Computed values

amorphous InGaZnO4 of low density (5.53 g/cm³), O atom (bonded to 2 Ga and 1 Zn; 2.42 Å from the defect) at an O vacancy (charge 0; the missing O was bonded to 1 Ga and 2 Zn; nearest metals Ga at 1.4 Å, Zn at 1.8 Å, Ga at 2.9 Å, Zn at 3.1 Å and Ga at 3.8 Å) | LAK on r2SCAN geometries (remark: such values missed their lab check; a learned potential made the glass) | quadrupole coupling C_Q of ¹⁷O 3.79 MHz